crystal, system, theory, remark, Bader charge of the attacked In [e], Bader charge of the leaving O [e], Bader charge of the molecule's F [e], Bader charge of the transferred H [e]
amorphous In2O3, "reaction In-O + HF → In-F + H-O of one molecule with one In-O bond, at one 2.05 Å bond picked for a low product, with the attacked In bonded to 5 O, and the leaving O to 3 In at angles of 100° and 141° to the bond, in the product", r²SCAN+rVV10, a learned potential made the glass; other bonds change too; the molecule falls apart with no barrier; the attacked bond doesn't fully break, 1.97, -1.32, -0.81, 0.64